DFT results

SrZrGe2Si2 (Imm2) by DFT (PBE) → computed VBM–CBM gap 0.00 eV